r2SCAN predicts that La$_{2}$TiO$_{4}$S [#44] has a density of 4.85 g/cm³. r2SCAN gives LaY [#194] a density of 5.44 g/cm³. r2SCAN predicts that tetragonal radium titanium nitride RaTiN2 [P4/nmm] has a density of 7.43 g/cm³, an energy above competing phases of -107 meV/atom and a cohesive energy of 5.32 eV/atom. r2SCAN gives LaNi$_{2}$RuB$_{2}$ [#65] a density of 8.56 g/cm³, a cohesive energy of 5.77 eV/atom and a states at Fermi level of 0.23 per eV per atom.